Computed values

monoclinic Y6Ge2AsTe3 (C2/m) by r²SCAN+rVV10 -> EF-referenced center of mass of the occupied As 4s partial DOS -11.20 eV, As 4p PDOS per atom integrated over occupied states 4.0, EF-referenced center of mass of the occupied As 4p partial DOS -3.10 eV, Te 5s PDOS per atom integrated over occupied states 1.6, EF-referenced center of mass of the occupied Te 5s partial DOS -12.25 eV, Te 5p PDOS per atom integrated over occupied states 4.6